We ran HSE on substitutional Au on the Zr site (Au_Zr) in monoclinic ZrO2 (charge +2, spin 1/2, about C1 symmetry, nucleus: Zr with 7 O at 2.03 to 2.28 Å, 2.17 Å from the atom with the most spin) (remark: the isotropic part is numerically unsure by about 3 MHz; the isotropic part lacks core polarization) and found that its isotropic component of the ⁹¹Zr hyperfine tensor is 12.0 MHz.